KPbLaBr₆ [P3̄1c] by r2SCAN + SOC → valence spin splitting 0.00 meV, valence spin splitting coefficient α 0.00 eV Å, conduction spin splitting 0.00 meV, conduction spin splitting coefficient α 0.00 eV Å